DFT results

the reaction H2* → 2 H* on Ru(0001) precovered with 1.9 hfac per nm², 1.59 nm² cell, hfac: hexafluoroacetylacetonate / optB88-vdW//rev-vdW-DF2 (remark: not checked against measurements) / reaction energy with each species adsorbed separately: -0.69 eV